First-principles data

HSE06 hybrid DFT run on Al2CoCu4 in I4mm (remark: doubtful: it includes the strain energy of another functional's geometry) finished: ΔE_f = 0.02 eV atom⁻¹
PET-OMAD-S (machine-learned potential) run on Ge5Rh10Ti in Pm finished: ΔE_f = -0.60 eV atom⁻¹
DFT (PBEsol) run on Mn2RuGaN in P4/mmm finished: ΔE_f = -0.30 eV atom⁻¹
DFT (PBEsol) run on Cu2Ga3Zn3 in R32 finished: ΔE_f = -0.01 eV atom⁻¹
DFT (PBEsol) run on Mn4GaC2As in P-6m2 (remark: doubtful: two programs disagree under PBEsol) finished: ΔE_f = -0.17 eV atom⁻¹
MACE-MPA-0 (machine-learned potential) run on AsAuN2Ti4 in P-6m2 finished: ΔE_f = -1.22 eV atom⁻¹
r2SCAN meta-GGA run on Al2Cu3Zn in Imma finished: ΔE_f = -0.19 eV atom⁻¹
PET-OMat-S (machine-learned potential) run on TaNbS8 in P422 finished: ΔE_f = -0.55 eV atom⁻¹